Calculated properties

[harmonic transition-state theory on r2SCAN+rVV10//rev-vdW-DF2] HCOOH* dissociation to HCOO* and H* on the Ru(0001) surface with 1.3 preadsorbed EtCp ligands per nm², 1.59 nm² surface supercell (remark: the same calculation in rev-vdW-DF2 missed its lab check on clean surfaces' barriers): log10 of the forward rate constant in s⁻¹ (200 °C) = 12.8, log10 of the forward rate constant in s⁻¹ (300 °C) = 12.8, log10 of the forward rate constant in s⁻¹ (400 °C) = 12.8, log10 of the backward rate constant in s⁻¹ (300 °C, per site at unit coverages) = 0.4